Ta2VCo2Mo (space group C2/m) / r2SCAN meta-GGA / Mo-site bond length averaged over the 6 nearest neighbours 2.461 Å
HfMoO6W (space group No. 149) / GGA-PBEsol (remark: doubtful) / Mo-site bond length averaged over the 6 nearest neighbours 2.055 Å
MoS3SeSn (space group No. 12) / r2SCAN meta-GGA / Mo-site bond length averaged over the 6 nearest neighbours 2.464 Å